{"compound": "intermetallic NiCu2In4", "space_group": "R-3m", "system": "+3% equibiaxial strain in (0001)", "method": "r²SCAN", "strain normal to the (0001) plane [%]": -3.127}
{"compound": "Ta2CN", "space_group": "P3m1", "system": "-1% equibiaxial strain in (0001)", "method": "r²SCAN", "strain normal to the (0001) plane [%]": 0.921}
{"compound": "ordered Sn0.25Si0.75", "space_group": "P3m1", "system": "+1.5% equibiaxial strain in (0001)", "method": "r²SCAN", "strain normal to the (0001) plane [%]": -0.440}
{"compound": "intermetallic LaNi3Cu2", "space_group": "P6/mmm", "system": "-2.4% equibiaxial strain in (0001)", "method": "r²SCAN", "strain normal to the (0001) plane [%]": 1.667}
{"compound": "Sr2NiCuSb2", "space_group": "P-6m2", "system": "+2.4% biaxial strain in the (0001) plane", "method": "r²SCAN", "strain normal to the (0001) plane [%]": -1.721}
{"compound": "In5AlAs2Sb4", "space_group": "P3m1", "system": "+1% equibiaxial strain in (0001)", "method": "r²SCAN", "strain normal to the (0001) plane [%]": -0.564}
{"compound": "ordered Cd0.4Hg0.6Te", "space_group": "R3m", "system": "-1% equibiaxial strain in (0001)", "method": "r²SCAN", "strain normal to the (0001) plane [%]": 0.808}
{"compound": "LaFClI", "space_group": "R3m", "system": "+0.75% biaxial strain in the (0001) plane", "method": "HSE06+D3", "strain normal to the (0001) plane [%]": -0.458}
{"compound": "ordered Mg0.5Cd0.5O", "space_group": "R-3m", "system": "-1% equibiaxial strain in (0001)", "method": "r²SCAN", "strain normal to the (0001) plane [%]": 0.669}
{"compound": "nickel cyanamide", "space_group": "R-3m", "system": "-1.5% equibiaxial strain in (0001)", "method": "HSE", "strain normal to the (0001) plane [%]": 0.632}
{"compound": "MgZnO2", "space_group": "P3m1", "system": "+2% biaxial strain in the (0001) plane", "method": "r²SCAN", "strain normal to the (0001) plane [%]": -2.585}
{"compound": "ordered Ge0.25Si0.75", "space_group": "R3m", "system": "-1.6% equibiaxial strain in (0001)", "method": "r²SCAN", "strain normal to the (0001) plane [%]": 0.627}